Relaxed structures from a DFT study of Mn on Si's site at the Frank partial of interstitial type in Si (Fd-3m)

They can include metastable forms and reference structures, such as a clean host or a free molecule. Learned potentials proposed many of the starting structures, and made any amorphous part.

The defect in the dipole's cell (MnSi623, net moment 5 μB), relaxed in r2SCAN:
624
Lattice="20.0514 -20.3168 -0.0005 20.2121 20.3168 -0.0013 0 0 15.3992" pbc="T T T"
Si 25.353 -12.402 0.015
Si 25.371 -10.06 0.047
Si 18.65 -9.761 0.019
Si 14.12 -9.16 0.008
Si 20.9 -9.011 0.034
Si 14.142 -6.768 0.043
Si 27.836 2.895 0.03
Si 25.565 6.801 0.032
Si 18.8 9.017 0.033
Si 25.58 9.193 -0.001
Si 21.047 9.772 0.013
Si 14.334 12.391 0.021
Si 27.655 -9.539 0.085
Si 27.658 -7.162 0.092
Si 20.932 -6.659 0.067
Si 29.931 -6.627 0.078
Si 23.211 -5.971 0.081
Si 16.379 -5.897 0.063
Si 29.941 -4.261 0.122
Si 23.268 -3.593 0.112
Si 16.397 -3.517 0.11
Si 25.554 -2.88 0.132
Si 11.806 -2.81 0.118
Si 18.678 -2.737 0.114
Si 21.051 2.75 0.11
Si 23.329 3.534 0.098
Si 16.459 3.599 0.126
Si 23.335 5.916 0.054
Si 16.499 5.974 0.089
Si 9.778 6.553 0.122
Si 18.778 6.666 0.067
Si 12.044 7.13 0.106
Si 12.04 9.51 0.087
Si 14.323 10.047 0.052
Si 18.735 -0.365 0.178
Si 25.459 -0.448 0.156
Si 21.017 0.377 0.171
Si 14.171 2.889 0.157
Si 9.757 4.157 0.17
Si 14.184 0.469 0.27
Si 27.619 0.452 0.284
Si 11.92 -0.297 0.423
Si 8.292 -1.335 1.476
Si 6.003 -1.134 1.605
Si 31.197 1.293 1.62
Si 5.943 1.127 1.662
Si 33.523 1.121 1.714
Si 22.07 18.35 1.746
Si 19.723 -19.149 1.77
Si 6.384 -4.76 1.845
Si 8.504 -3.629 1.843
Si 35.752 -1.942 1.806
Si 33.609 -1.135 1.775
Si 3.832 1.955 1.751
Si 37.786 1.977 1.76
Si 31.137 3.638 1.85
Si 22.124 16.01 1.842
Si 19.92 19.158 1.773
Si 24.112 -16.063 1.876
Si 17.551 -15.997 1.856
Si 19.746 -15.204 1.868
Si 26.439 -13.257 1.94
Si 13.067 -13.211 1.879
Si 19.751 -12.872 1.904
Si 15.255 -12.234 1.898
Si 21.987 -12.145 1.92
Si 15.274 -9.874 1.93
Si 10.812 -9.563 1.896
Si 17.505 -9.017 1.947
Si 10.86 -7.185 1.89
Si 33.323 -4.746 1.907
Si 35.611 -4.252 1.882
Mn 29.132 -0.594 1.888
Si 6.357 4.735 1.899
Si 33.276 4.772 1.854
Si 28.842 7.231 1.891
Si 22.197 9.034 1.94
Si 28.889 9.608 1.893
Si 24.423 9.899 1.921
Si 17.704 12.15 1.92
Si 24.43 12.255 1.888
Si 19.936 12.883 1.899
Si 13.246 13.244 1.947
Si 26.614 13.232 1.869
Si 19.93 15.215 1.863
Si 28.74 -10.452 2.016
Si 22.016 -9.809 1.955
Si 24.292 -9.182 1.973
Si 30.998 -7.518 2.019
Si 24.329 -6.817 1.997
Si 17.53 -6.654 1.983
Si 26.61 -6.194 2.011
Si 12.985 -6.027 1.971
Si 19.796 -5.879 1.996
Si 26.726 -3.786 2.019
Si 12.976 -3.591 2.033
Si 19.838 -3.514 2.033
Si 29.028 -3.153 2.015
Si 22.133 -2.785 2.042
Si 15.24 -2.736 2.042
Si 24.5 2.751 2.026
Si 19.896 3.528 2.031
Si 26.754 3.627 2.012
Si 19.923 5.892 1.994
Si 26.725 6.063 1.963
Si 13.11 6.198 2.036
Si 22.184 6.672 1.975
Si 15.391 6.82 2.011
Si 8.693 7.487 2.032
Si 15.411 9.183 1.979
Si 17.685 9.814 1.955
Si 10.957 10.425 2.016
Si 22.181 -0.409 2.105
Si 24.47 0.35 2.131
Si 17.589 0.42 2.109
Si 17.607 2.796 2.053
Si 10.793 3.151 2.13
Si 13.074 3.792 2.073
Si 15.318 -0.341 2.167
Si 10.876 0.715 2.425
Si 8.821 -0.066 3.339
Si 5.021 -1.923 3.552
Si 7.143 1.596 3.582
Si 34.617 1.939 3.595
Si 20.739 -18.343 3.698
Si 32.407 -1.591 3.716
Si 2.865 -1.157 3.66
Si 36.815 -1.145 3.696
Si 30.717 0.151 3.663
Si 2.827 1.155 3.675
Si 36.777 1.17 3.672
Si 18.905 18.353 3.699
Si 20.823 -16.002 3.787
Si 23.041 -15.265 3.803
Si 16.454 -15.227 3.782
Si 23.076 -12.952 3.842
Si 16.428 -12.903 3.818
Si 18.643 -12.096 3.832
Si 11.961 -10.215 3.824
Si 9.711 -6.532 3.806
Si 5.178 -4.211 3.761
Si 9.729 -4.143 3.79
Si 32.24 -3.902 3.842
Si 7.441 3.879 3.821
Si 29.987 4.221 3.813
Si 34.493 4.234 3.77
Si 29.996 6.599 3.813
Si 32.131 7.74 3.81
Si 25.582 9.193 3.849
Si 27.742 10.262 3.819
Si 21.05 12.113 3.827
Si 27.786 12.625 3.798
Si 23.261 12.926 3.809
Si 16.612 12.953 3.842
Si 23.221 15.247 3.772
Si 16.638 15.267 3.806
Si 18.851 16.01 3.783
Si 25.356 -12.397 3.865
Si 25.375 -10.054 3.896
Si 18.657 -9.753 3.867
Si 27.658 -9.527 3.935
Si 14.124 -9.156 3.858
Si 20.909 -9.003 3.882
Si 27.659 -7.146 3.939
Si 14.144 -6.765 3.892
Si 20.947 -6.649 3.915
Si 23.232 -5.96 3.925
Si 16.381 -5.894 3.912
Si 25.623 -2.894 3.948
Si 23.337 3.533 3.94
Si 23.338 5.915 3.901
Si 16.499 5.975 3.938
Si 18.778 6.667 3.916
Si 25.567 6.802 3.882
Si 18.8 9.018 3.882
Si 12.039 9.511 3.939
Si 21.047 9.772 3.862
Si 14.322 10.047 3.902
Si 14.334 12.39 3.871
Si 29.923 -6.578 3.96
Si 29.93 -4.19 3.957
Si 23.307 -3.579 3.95
Si 16.4 -3.515 3.958
Si 11.805 -2.81 3.968
Si 18.683 -2.736 3.96
Si 25.786 -0.477 3.993
Si 18.741 -0.366 4.022
Si 21.026 0.377 4.011
Si 21.058 2.75 3.956
Si 14.171 2.889 4.006
Si 27.958 2.891 3.963
Si 16.459 3.599 3.975
Si 9.755 4.158 4.021
Si 9.776 6.553 3.972
Si 12.042 7.131 3.958
Si 14.183 0.469 4.119
Si 28.193 0.402 4.209
Si 11.918 -0.296 4.273
Si 8.288 -1.335 5.326
Si 5.999 -1.133 5.455
Si 5.938 1.127 5.512
Si 33.735 1.145 5.538
Si 31.474 1.443 5.489
Si 19.724 -19.146 5.619
Si 35.825 -1.955 5.621
Si 33.714 -1.118 5.576
Si 3.826 1.955 5.602
Si 37.787 1.981 5.61
Si 22.068 18.353 5.594
Si 19.918 19.159 5.62
Si 24.111 -16.063 5.726
Si 17.55 -15.993 5.703
Si 19.746 -15.203 5.715
Si 13.092 -13.181 5.734
Si 15.274 -12.216 5.749
Si 10.814 -9.562 5.748
Si 10.861 -7.184 5.741
Si 6.384 -4.759 5.695
Si 35.624 -4.257 5.732
Si 8.503 -3.629 5.692
Si 31.204 3.73 5.73
Si 6.356 4.737 5.749
Si 33.327 4.815 5.717
Si 28.843 7.235 5.748
Si 28.889 9.611 5.746
Si 24.43 12.255 5.737
Si 19.936 12.884 5.748
Si 26.613 13.232 5.719
Si 19.931 15.215 5.711
Si 22.123 16.013 5.69
Si 26.44 -13.256 5.789
Si 19.752 -12.871 5.753
Si 21.988 -12.143 5.769
Si 15.284 -9.861 5.78
Si 22.017 -9.807 5.805
Si 24.293 -9.181 5.823
Si 17.513 -9.009 5.796
Si 17.537 -6.647 5.831
Si 12.985 -6.027 5.821
Si 19.803 -5.873 5.842
Si 33.332 -4.745 5.763
Si 19.923 5.892 5.842
Si 26.725 6.071 5.813
Si 22.184 6.671 5.822
Si 22.198 9.034 5.789
Si 15.411 9.183 5.828
Si 17.684 9.815 5.804
Si 24.423 9.898 5.77
Si 17.703 12.151 5.769
Si 13.251 13.246 5.797
Si 28.741 -10.447 5.865
Si 31.001 -7.51 5.871
Si 24.325 -6.815 5.852
Si 26.607 -6.202 5.871
Si 26.66 -3.791 5.897
Si 12.976 -3.591 5.881
Si 19.85 -3.508 5.875
Si 28.937 -3.15 5.939
Si 22.151 -2.782 5.876
Si 15.241 -2.736 5.889
Si 22.235 -0.406 5.903
Si 24.555 0.349 5.91
Si 17.608 2.795 5.9
Si 24.509 2.752 5.862
Si 19.898 3.527 5.876
Si 26.75 3.638 5.868
Si 13.072 3.792 5.921
Si 13.109 6.198 5.886
Si 15.389 6.82 5.86
Si 8.693 7.49 5.882
Si 10.958 10.43 5.868
Si 15.319 -0.342 6.014
Si 17.591 0.419 5.952
Si 10.791 3.151 5.98
Si 28.875 -0.696 6.298
Si 10.872 0.714 6.274
Si 8.815 -0.065 7.189
Si 30.888 0.085 7.28
Si 5.019 -1.921 7.403
Si 7.136 1.596 7.433
Si 32.55 -1.585 7.512
Si 2.862 -1.156 7.511
Si 36.823 -1.145 7.547
Si 2.822 1.156 7.528
Si 36.816 1.169 7.544
Si 34.673 1.95 7.483
Si 20.733 -18.343 7.553
Si 20.82 -16.001 7.637
Si 16.469 -15.221 7.639
Si 5.177 -4.209 7.61
Si 9.728 -4.142 7.64
Si 34.515 4.242 7.635
Si 27.785 12.627 7.649
Si 23.22 15.25 7.62
Si 18.856 16.01 7.635
Si 18.911 18.353 7.552
Si 23.04 -15.265 7.653
Si 23.076 -12.951 7.692
Si 16.435 -12.899 7.672
Si 25.356 -12.395 7.715
Si 18.647 -12.094 7.683
Si 11.96 -10.219 7.675
Si 25.376 -10.051 7.747
Si 18.657 -9.753 7.718
Si 14.124 -9.157 7.708
Si 20.906 -9.006 7.733
Si 14.144 -6.765 7.742
Si 9.71 -6.532 7.656
Si 32.254 -3.878 7.682
Si 7.439 3.879 7.67
Si 29.963 4.199 7.667
Si 23.338 5.912 7.747
Si 29.987 6.584 7.669
Si 25.565 6.803 7.733
Si 32.127 7.734 7.661
Si 18.8 9.018 7.73
Si 25.58 9.195 7.699
Si 21.046 9.773 7.709
Si 27.741 10.264 7.671
Si 21.049 12.114 7.675
Si 14.337 12.389 7.721
Si 23.259 12.93 7.656
Si 16.614 12.952 7.694
Si 16.643 15.267 7.66
Si 27.661 -9.526 7.787
Si 27.661 -7.143 7.796
Si 20.936 -6.655 7.766
Si 29.925 -6.564 7.807
Si 23.216 -5.968 7.779
Si 16.382 -5.894 7.76
Si 29.942 -4.164 7.845
Si 23.269 -3.591 7.81
Si 16.402 -3.514 7.804
Si 25.557 -2.885 7.828
Si 11.805 -2.811 7.817
Si 18.686 -2.736 7.803
Si 21.051 0.376 7.83
Si 21.058 2.749 7.799
Si 27.904 2.845 7.807
Si 23.336 3.527 7.782
Si 16.458 3.598 7.821
Si 16.499 5.974 7.785
Si 9.776 6.554 7.822
Si 18.777 6.667 7.762
Si 12.042 7.132 7.808
Si 12.04 9.513 7.789
Si 14.323 10.046 7.752
Si 25.557 -0.46 7.93
Si 18.756 -0.365 7.853
Si 14.17 2.887 7.853
Si 9.755 4.157 7.87
Si 14.18 0.468 7.964
Si 11.917 -0.298 8.12
Si 27.805 0.32 8.117
Si 8.284 -1.334 9.177
Si 5.994 -1.134 9.308
Si 31.388 1.36 9.257
Si 33.739 -1.111 9.438
Si 5.933 1.127 9.365
Si 33.672 1.15 9.371
Si 22.068 18.352 9.448
Si 19.731 -19.147 9.485
Si 6.382 -4.757 9.545
Si 8.503 -3.628 9.542
Si 35.842 -1.951 9.482
Si 3.819 1.954 9.457
Si 37.797 1.98 9.485
Si 22.126 16.011 9.542
Si 19.919 19.159 9.476
Si 24.108 -16.064 9.576
Si 17.555 -15.994 9.56
Si 19.75 -15.204 9.57
Si 26.439 -13.256 9.639
Si 13.083 -13.199 9.583
Si 19.753 -12.872 9.605
Si 15.267 -12.226 9.599
Si 21.988 -12.145 9.621
Si 15.278 -9.868 9.63
Si 10.812 -9.564 9.598
Si 17.507 -9.015 9.646
Si 10.861 -7.186 9.591
Si 33.331 -4.741 9.607
Si 35.623 -4.252 9.582
Si 31.19 3.664 9.561
Si 6.355 4.736 9.598
Si 33.307 4.792 9.565
Si 28.838 7.231 9.6
Si 22.194 9.036 9.635
Si 28.888 9.608 9.597
Si 24.417 9.908 9.615
Si 17.707 12.149 9.62
Si 24.426 12.262 9.585
Si 19.938 12.883 9.598
Si 13.253 13.249 9.644
Si 26.612 13.236 9.568
Si 19.934 15.215 9.563
Si 28.742 -10.448 9.716
Si 22.014 -9.81 9.655
Si 24.29 -9.185 9.674
Si 31.002 -7.501 9.72
Si 24.315 -6.821 9.703
Si 17.529 -6.653 9.682
Si 26.595 -6.206 9.723
Si 12.985 -6.027 9.67
Si 19.792 -5.881 9.694
Si 12.977 -3.592 9.73
Si 19.828 -3.517 9.729
Si 22.117 -2.787 9.737
Si 15.242 -2.737 9.737
Si 17.604 2.795 9.745
Si 24.475 2.754 9.723
Si 19.891 3.527 9.719
Si 26.73 3.624 9.716
Si 19.919 5.892 9.688
Si 26.718 6.064 9.661
Si 13.112 6.194 9.732
Si 22.179 6.672 9.665
Si 15.392 6.817 9.709
Si 8.693 7.489 9.732
Si 15.413 9.18 9.676
Si 17.687 9.813 9.654
Si 10.957 10.435 9.715
Si 26.633 -3.797 9.75
Si 28.91 -3.157 9.806
Si 22.141 -0.41 9.786
Si 17.59 0.419 9.786
Si 24.404 0.355 9.819
Si 10.793 3.15 9.829
Si 13.074 3.789 9.77
Si 15.32 -0.342 9.854
Si 28.823 -0.715 10.1
Si 10.877 0.713 10.123
Si 8.821 -0.066 11.037
Si 30.838 0.067 11.104
Si 5.013 -1.921 11.257
Si 32.519 -1.592 11.342
Si 7.143 1.595 11.28
Si 34.61 1.934 11.334
Si 20.73 -18.346 11.419
Si 2.854 -1.158 11.369
Si 36.826 -1.145 11.41
Si 2.82 1.155 11.387
Si 36.771 1.168 11.397
Si 18.913 18.354 11.411
Si 20.821 -16.003 11.492
Si 23.04 -15.266 11.505
Si 16.458 -15.23 11.489
Si 23.074 -12.953 11.543
Si 16.428 -12.907 11.522
Si 18.641 -12.1 11.533
Si 11.958 -10.225 11.524
Si 9.711 -6.53 11.505
Si 5.177 -4.21 11.462
Si 9.73 -4.141 11.489
Si 32.246 -3.886 11.527
Si 7.441 3.879 11.519
Si 29.96 4.172 11.501
Si 34.5 4.23 11.485
Si 29.99 6.566 11.512
Si 32.123 7.727 11.508
Si 25.573 9.207 11.54
Si 27.738 10.267 11.518
Si 21.049 12.113 11.527
Si 27.785 12.629 11.497
Si 23.259 12.927 11.51
Si 16.616 12.951 11.542
Si 23.221 15.248 11.474
Si 16.645 15.266 11.506
Si 18.857 16.01 11.484
Si 25.355 -12.398 11.565
Si 25.373 -10.055 11.597
Si 18.651 -9.759 11.568
Si 27.659 -9.529 11.637
Si 14.12 -9.161 11.558
Si 20.9 -9.012 11.583
Si 27.656 -7.147 11.646
Si 14.141 -6.769 11.592
Si 20.929 -6.661 11.616
Si 23.208 -5.974 11.631
Si 16.377 -5.898 11.611
Si 21.034 2.752 11.649
Si 27.887 2.837 11.65
Si 23.306 3.542 11.632
Si 23.324 5.923 11.595
Si 16.501 5.973 11.637
Si 18.779 6.665 11.615
Si 25.549 6.822 11.567
Si 18.801 9.017 11.582
Si 12.043 9.503 11.63
Si 21.047 9.771 11.561
Si 14.325 10.043 11.599
Si 14.34 12.386 11.566
Si 29.92 -6.569 11.658
Si 29.932 -4.167 11.703
Si 23.252 -3.598 11.661
Si 16.393 -3.519 11.657
Si 25.536 -2.891 11.681
Si 11.808 -2.811 11.666
Si 18.672 -2.74 11.659
Si 18.709 -0.367 11.711
Si 20.974 0.379 11.693
Si 14.173 2.888 11.704
Si 16.461 3.597 11.673
Si 9.756 4.156 11.719
Si 9.777 6.551 11.671
Si 12.044 7.125 11.652
Si 25.515 -0.466 11.774
Si 14.19 0.468 11.815
Si 27.772 0.302 11.93
Si 11.924 -0.297 11.97
Si 8.29 -1.335 13.024
Si 31.305 1.322 13.129
Si 6.002 -1.134 13.155
Si 5.945 1.127 13.213
Si 33.603 1.136 13.234
Si 19.7 -19.148 13.34
Si 35.814 -1.95 13.331
Si 33.699 -1.124 13.284
Si 3.834 1.954 13.304
Si 37.754 1.973 13.343
Si 22.058 18.353 13.307
Si 19.904 19.158 13.341
Si 24.111 -16.064 13.426
Si 17.546 -16 13.411
Si 19.743 -15.208 13.42
Si 13.075 -13.209 13.432
Si 15.259 -12.232 13.449
Si 10.811 -9.564 13.446
Si 10.86 -7.186 13.44
Si 6.384 -4.758 13.395
Si 33.336 -4.752 13.446
Si 35.624 -4.255 13.427
Si 8.505 -3.629 13.391
Si 31.171 3.642 13.41
Si 6.357 4.735 13.448
Si 33.293 4.779 13.413
Si 28.836 7.229 13.438
Si 28.887 9.607 13.441
Si 24.429 12.255 13.438
Si 26.613 13.234 13.418
Si 19.93 15.216 13.415
Si 22.122 16.011 13.394
Si 26.439 -13.258 13.489
Si 19.747 -12.876 13.455
Si 21.983 -12.149 13.47
Si 15.274 -9.874 13.48
Si 22.01 -9.814 13.505
Si 24.285 -9.19 13.524
Si 17.504 -9.019 13.497
Si 17.525 -6.657 13.532
Si 12.985 -6.028 13.52
Si 19.788 -5.884 13.545
Si 26.691 3.674 13.523
Si 19.921 5.892 13.544
Si 26.702 6.092 13.487
Si 22.181 6.672 13.525
Si 22.196 9.034 13.49
Si 15.412 9.182 13.528
Si 17.686 9.814 13.505
Si 24.421 9.899 13.47
Si 17.704 12.151 13.472
Si 19.936 12.884 13.45
Si 13.255 13.239 13.488
Si 28.741 -10.454 13.564
Si 31.009 -7.536 13.551
Si 24.311 -6.826 13.552
Si 26.591 -6.215 13.573
Si 26.622 -3.807 13.597
Si 12.976 -3.592 13.582
Si 19.824 -3.52 13.581
Si 22.111 -2.789 13.591
Si 15.24 -2.737 13.591
Si 22.099 -0.412 13.619
Si 24.339 0.361 13.638
Si 17.605 2.795 13.602
Si 24.453 2.762 13.558
Si 19.893 3.528 13.581
Si 13.075 3.791 13.621
Si 13.111 6.197 13.584
Si 15.392 6.818 13.56
Si 8.693 7.485 13.58
Si 10.961 10.412 13.554
Si 28.897 -3.174 13.666
Si 15.318 -0.342 13.717
Si 17.587 0.419 13.658
Si 10.793 3.15 13.679
Si 28.73 -0.717 13.947
Si 10.88 0.713 13.972
Si 8.823 -0.067 14.886
Si 30.766 -0.018 14.996
Si 5.024 -1.923 15.103
Si 7.147 1.595 15.131
Si 32.493 -1.626 15.199
Si 2.868 -1.157 15.213
Si 2.829 1.155 15.227
Si 34.541 1.918 15.204
Si 20.741 -18.345 15.252
Si 20.822 -16.003 15.339
Si 16.449 -15.236 15.338
Si 5.178 -4.211 15.311
Si 9.73 -4.143 15.339
Si 36.775 -1.149 15.275
Si 36.72 1.165 15.258
Si 29.937 4.182 15.334
Si 34.488 4.22 15.333
Si 27.786 12.625 15.347
Si 23.222 15.247 15.322
Si 18.849 16.011 15.336
Si 18.876 18.356 15.271
Si 23.04 -15.267 15.354
Si 23.073 -12.954 15.392
Si 16.422 -12.911 15.371
Si 18.637 -12.103 15.383
Si 11.958 -10.223 15.372
Si 9.71 -6.532 15.355
Si 32.241 -3.922 15.364
Si 7.442 3.879 15.37
Si 29.985 6.573 15.356
Si 32.119 7.73 15.354
Si 27.741 10.262 15.367
Si 21.05 12.113 15.377
Si 23.261 12.926 15.359
Si 16.61 12.955 15.395
Si 16.637 15.27 15.359
